First-principles data

crystal  case  functional  remark  result
wet chemical oxidation of the Si-Ge bond in SiGe (cluster model SiH(GeH₃)₂-GeH₃) by aqueous H₂O₂  extra explicit H2O: 3, etchant: 1 mol/L, mechanism: one-step oxidation  ωB97M-V/C-PCM//B3LYP-D4  this method missed its lab check; ωB97M-V's barriers for Ge and SiGe are far above those from measured etch rates  free energy of activation ΔG_act (25 °C, max. rise from reactants or any prior minimum) 154.7 kJ mol⁻¹; log10 of the Eyring rate constant per bond (s⁻¹) at 25 °C and 1 M etchant -14.3
the aqueous cleavage of the Si-O bond of SiF3-OSiF3 (a cluster model of SiO2) by F⁻  3 further explicit waters, etchant at 1 mol/L, associative path  ωB97M-V/SMD//B3LYP-D4  this method missed its lab check  free energy of activation ΔG_act (25 °C, max. rise from reactants or any prior minimum) 41.1 kJ mol⁻¹; log10 of the Eyring rate constant per bond (s⁻¹) at 25 °C and 1 M etchant 5.6
breaking of the Si-N bond by HF₂⁻(aq) in SiN_x modeled as the cluster Si(OH)₃-NHSiH₃  microsolvated by 3 extra waters, 1 mol/L etchant, associative route, not the most favorable path found  r2SCAN-D4/SMD//B3LYP-D4  this method missed its lab check; ωB97M-V's Si-N barriers are far below those from measured etch rates  free energy of activation ΔG_act (25 °C, max. rise from reactants or any prior minimum) 55.1 kJ mol⁻¹
the aqueous oxidation of the Ge-H bond of GeH(SiH3)2-H (a cluster model of SiGe) by peracetic acid  3 further explicit waters, etchant at 1 mol/L, one-step oxidation  ωB97M-V/C-PCM//B3LYP-D4  this method missed its lab check; B3LYP-D4 and ωB97M-V disagree, so the saddle may be misplaced; probably too high, as this functional overestimates saddles with a long O-O bond; ωB97M-V's barriers for Ge and SiGe are far above those from measured etch rates  free energy of activation ΔG_act (25 °C, max. rise from reactants or any prior minimum) 142.0 kJ mol⁻¹; log10 of the Eyring rate constant per bond (s⁻¹) at 25 °C and 1 M etchant -12.1
F⁻-mediated splitting of Hf(OH)₃-OHf(OH)₃ (HfO₂ model cluster) at its Hf–O bond under aqueous conditions  no further explicit waters, etchant at 1 mol/L, a path on which the metal first binds the new group  PBE0-D3(BJ)/SMD//B3LYP-D4  this method missed its lab check; the metal has fewer neighbors than in many solids, so may react far more easily than its film; the metal may hold too few waters; with so few waters the separated reactants lie too high, so the etchant seems too reactive; ωB97M-V's barriers on metals are below measured ones; forms with a further bridge, which can be much lower, were left out  free energy of activation ΔG_act (25 °C, max. rise from reactants or any prior minimum) 100.7 kJ mol⁻¹; log10 of the Eyring rate constant per bond (s⁻¹) at 25 °C and 1 M etchant -4.8
cleavage by aqueous HF of the Ge–N bond in a Ge(OH)₃-NHGe(OH)₃ cluster modeling the oxidized surface of germanium nitride  microsolvated by 3 extra waters, 1 mol/L etchant, associative route, not the most favorable path found  LC-ωPBE-D3(BJ)/SMD//B3LYP-D4  this method missed its lab check  free energy of activation ΔG_act (25 °C, max. rise from reactants or any prior minimum) 39.2 kJ mol⁻¹
the aqueous cleavage of the Si-O bond of Si(OSi(OH)3)2F-OSi(OH)3 (a cluster model of SiO2) by HF with H3O⁺  3 further explicit waters, etchant at 1 mol/L, its parts already together, associative path  ωB97M-V/SMD//B3LYP-D4  this method missed its lab check  free energy of activation ΔG_act (25 °C, max. rise from reactants or any prior minimum) 67.8 kJ mol⁻¹; log10 of the Eyring rate constant per bond (s⁻¹) at 25 °C and 1 M preassociated etchant 0.9
reaction of the OH⁻ anion with GaF₂(H₂O)–OGa(OH)₂(H₂O) (model compound for Ga₂O₃) that cleaves the Ga–O linkage in water  explicit solvation by 3 extra waters, 1 molar etchant, hydrolytic mechanism  PBE0-D3(BJ)/SMD//B3LYP-D4  this method missed its lab check; the metal has fewer neighbors than in many solids, so may react far more easily than its film; the metal may hold too few waters; ωB97M-V's barriers on metals are below measured ones; forms with a further bridge, which can be much lower, were left out  free energy of activation ΔG_act (25 °C, max. rise from reactants or any prior minimum) 25.6 kJ mol⁻¹; log10 of the Eyring rate constant per bond (s⁻¹) at 25 °C and 1 M etchant 8.3
the aqueous cleavage of the Si-N bond of Si(OH)3-NHSi(CH3)3 (a cluster model of SiCN) by acid hydrolysis with H3O⁺  3 further explicit waters, etchant at 1 mol/L, associative path  PBE0-D3(BJ)/SMD//B3LYP-D4  this method missed its lab check; ωB97M-V's Si-N barriers are far below those from measured etch rates  free energy of activation ΔG_act (25 °C, max. rise from reactants or any prior minimum) 41.4 kJ mol⁻¹; log10 of the Eyring rate constant per bond (s⁻¹) at 25 °C and 1 M etchant 5.5
aqueous cleavage of the Si-N bond of Si(NH2)2(OH)-NHSiH3 (a cluster model of silicon nitride) by water (helped by acetic acid)  microsolvated by 3 extra waters, 1 mol/L etchant, associative route, not the most favorable path found  ωB97M-V/SMD//B3LYP-D4  this method missed its lab check; ωB97M-V's Si-N barriers are far below those from measured etch rates  free energy of activation ΔG_act (25 °C, max. rise from reactants or any prior minimum) 63.4 kJ mol⁻¹
the aqueous cleavage of the Ge-O bond of GeH3-OH by HF2⁻  3 further explicit waters, etchant at 1 mol/L, an alternative to the lowest path found, associative path  LC-ωPBE-D3(BJ)/SMD//B3LYP-D4  this method missed its lab check; rough, as a constrained structure stands in for a saddle  free energy of activation ΔG_act (25 °C, max. rise from reactants or any prior minimum) 62.0 kJ mol⁻¹
breaking of the Si-N bond by OH⁻(aq) in SiN_x modeled as the cluster Si(NH₂)₂(OH)-N(SiH₃)₂  microsolvated by 3 extra waters, 1 mol/L etchant, associative route, not the most favorable path found  DLPNO-CCSD(T)/CBS//B3LYP-D4 plus ωB97M-V/SMD solvation  this method missed its lab check; ωB97M-V's Si-N barriers are far below those from measured etch rates  free energy of activation ΔG_act (25 °C, max. rise from reactants or any prior minimum) 68.4 kJ mol⁻¹
aqueous reaction Si(NH₂)₃-NHSiH₃ + F⁻ + NH₄⁺ (Si–N cleavage, silicon nitride cluster model)  3 additional explicit water molecules, 1 M preassociated etchant, associative pathway  PBE0-D3(BJ)/SMD//B3LYP-D4  this method missed its lab check; probably overstates the barrier, as another protonated group would leave first; ωB97M-V's Si-N barriers are far below those from measured etch rates  ΔG‡ at 25 °C (maximum rise in G from the reactants or any prior on- or off-path minimum) 51.6 kJ mol⁻¹; log10 of the Eyring rate constant per bond (s⁻¹) at 25 °C and 1 M preassociated etchant 3.7
hydrolytic Si–Si scission of SiH₂(OH)-Si(SiH₃)(GeH₃)₂, a cluster model for SiGe, in water  3 further explicit waters, in pure water, a second alternative to the lowest path found, associative path  ωB97M-V/SMD//B3LYP-D4  this method missed its lab check; the vibrations don't confirm a saddle  free energy of activation ΔG_act (25 °C, max. rise from reactants or any prior minimum) 89.1 kJ mol⁻¹
H₃O⁺-assisted hydrolysis of GeCl(OH)₂–OGeH₃ (a cluster mimicking GeO₂) at the Ge–O bond in water  microsolvated by 3 extra waters, 1 mol/L etchant, associative route, not the most favorable path found  PBE0-D3(BJ)/SMD//B3LYP-D4  this method missed its lab check  free energy of activation ΔG_act (25 °C, max. rise from reactants or any prior minimum) 58.4 kJ mol⁻¹
aqueous oxidation of the Si-H bond of Si(NH2)3-H (a cluster model of hydrogen-rich nitride or polysilazane) by peracetic acid  microsolvated by 3 additional H2O, c(etchant) = 1 mol/L, oxidation in multiple steps  r2SCAN-D4/SMD//B3LYP-D4  this method missed its lab check; probably overstates the barrier, as another protonated group would leave first  free energy of activation ΔG_act (25 °C, max. rise from reactants or any prior minimum) 17.2 kJ mol⁻¹; log10 of the Eyring rate constant per bond (s⁻¹) at 25 °C and 1 M etchant 9.8
reaction of the HF₂⁻ anion with GeH₂(OH)–SnH₃ (model compound for GeSn) that cleaves the Ge–Sn linkage in water  3 extra explicit H2O, [etchant] = 1 M, direct route, no adduct  ωB97M-V/SMD//B3LYP-D4  this method missed its lab check  free energy of activation ΔG_act (25 °C, max. rise from reactants or any prior minimum) 105.5 kJ mol⁻¹; log10 of the Eyring rate constant per bond (s⁻¹) at 25 °C and 1 M etchant -5.7; decimal logarithm of the second-order Eyring rate coefficient per bond in dm³ mol⁻¹ s⁻¹ at 25 °C and infinite dilution -5.7
H₃PO₄-induced Si–O scission of Si(NHSiH₃)₂(OH)-OSiH₃ (SiON cluster model) in water  extra explicit waters: 3, etchant: 1 M, mechanism: associative  PBE0-D3(BJ)/SMD//B3LYP-D4  this method missed its lab check  free energy of activation ΔG_act (25 °C, max. rise from reactants or any prior minimum) 63.9 kJ mol⁻¹; log10 of the Eyring rate constant per bond (s⁻¹) at 25 °C and 1 M etchant 1.6
aqueous cleavage of the Si-O bond of Si(OH)2(O⁻)-OSiH3 (a cluster model of SiO2 in an alkali) by HF  extra explicit waters: 3, etchant: 1 M, mechanism: associative  r2SCAN-D4/SMD//B3LYP-D4  this method missed its lab check  free energy of activation ΔG_act (25 °C, max. rise from reactants or any prior minimum) 44.5 kJ mol⁻¹; log10 of the Eyring rate constant per bond (s⁻¹) at 25 °C and 1 M etchant 5.0
the aqueous cleavage of the Si-N bond of SiH(NH2)2-NHSiH3 (a cluster model of hydrogen-rich nitride or polysilazane) by F⁻  3 further explicit waters, etchant at 1 mol/L, associative path  PBE0-D3(BJ)/SMD//B3LYP-D4  this method missed its lab check; ωB97M-V's Si-N barriers are far below those from measured etch rates  free energy of activation ΔG_act (25 °C, max. rise from reactants or any prior minimum) 71.8 kJ mol⁻¹; log10 of the Eyring rate constant per bond (s⁻¹) at 25 °C and 1 M etchant 0.2
aqueous oxidation of the Si-Si bond of SiH2(OH)-Si(SiH3)2GeH3 (a cluster model of SiGe) by peracetic acid  microsolvated by 3 additional H2O, c(etchant) = 1 mol/L, oxidation in multiple steps  LC-ωPBE-D3(BJ)/SMD//B3LYP-D4  this method missed its lab check  free energy of activation ΔG_act (25 °C, max. rise from reactants or any prior minimum) 96.6 kJ mol⁻¹; log10 of the Eyring rate constant per bond (s⁻¹) at 25 °C and 1 M etchant -4.1
the aqueous cleavage of the Si-O bond of SiF3-OGe(OH)3 (a cluster model of SiGe's oxide) by HF  3 further explicit waters, etchant at 1 mol/L, associative path  PBE0-D3(BJ)/SMD//B3LYP-D4  this method missed its lab check  free energy of activation ΔG_act (25 °C, max. rise from reactants or any prior minimum) 32.7 kJ mol⁻¹; log10 of the Eyring rate constant per bond (s⁻¹) at 25 °C and 1 M etchant 7.1
the aqueous cleavage of the Al-N bond of [Al(OH)3-NH2]⁻ (a cluster model of AlN in an alkali) by HF2⁻  3 further explicit waters, etchant at 1 mol/L, a path on which the metal first binds the new group  r2SCAN-D4/SMD//B3LYP-D4  this method missed its lab check; continuum solvation is poor at so high a charge; the metal has fewer neighbors than in many solids, so may react far more easily than its film; the metal may hold too few waters; ωB97M-V's barriers on metals are below measured ones  free energy of activation ΔG_act (25 °C, max. rise from reactants or any prior minimum) 13.5 kJ mol⁻¹; log10 of the Eyring rate constant per bond (s⁻¹) at 25 °C and 1 M etchant 10.4
Si-Br acid hydrolysis of SiH(SiH₃)₂-Br with H₃O⁺ (halogen-etched Si cluster model, aqueous)  extra explicit waters: 3, etchant: 1 M, mechanism: associative  ωB97M-V/SMD//B3LYP-D4  this method missed its lab check; probably too high, as the hydronium must stay beside the bond  free energy of activation ΔG_act (25 °C, max. rise from reactants or any prior minimum) 57.3 kJ mol⁻¹; log10 of the Eyring rate constant per bond (s⁻¹) at 25 °C and 1 M etchant 2.8; decimal logarithm of the second-order Eyring rate coefficient per bond in dm³ mol⁻¹ s⁻¹ at 25 °C and infinite dilution 2.8